Computed values

* orthorhombic Br<sub>4</sub>KPdTl (Pmmm, #47): r²SCAN+rVV10 shifted to the HSE06 gap calculated onset above band gap 1.14 eV, onset of direct absorption at 10 per μm 3.56 eV, direct absorption at 589 nm 0.016 per μm, efficiency of an ideal solar cell 0.5 μm thick by direct absorption 4.1 %
* monoclinic BrTe<sub>2</sub>TlU (P2<sub>1</sub>/m, #11): r²SCAN+rVV10 shifted to the HSE06 gap calculated onset above band gap 0.34 eV, onset of direct absorption at 10 per μm 1.97 eV, direct absorption at 589 nm 13 per μm, efficiency of an ideal solar cell 0.5 μm thick by direct absorption 23.7 %
* tetragonal AgLa<sub>5</sub>Se<sub>8</sub> (I-4, #82): r²SCAN+rVV10 shifted to the HSE06 gap calculated onset above band gap 0.35 eV, onset of direct absorption at 10 per μm 2.70 eV, direct absorption at 589 nm 0.00 per μm, efficiency of an ideal solar cell 0.5 μm thick by direct absorption 11.9 %
* triclinic Br<sub>5</sub>Te<sub>4</sub>U (P-1, #2): r²SCAN+rVV10 shifted to the HSE06 gap calculated onset above band gap 0.12 eV, onset of direct absorption at 10 per μm 2.76 eV, direct absorption at 589 nm 1.8 per μm, efficiency of an ideal solar cell 0.5 μm thick by direct absorption 20.2 %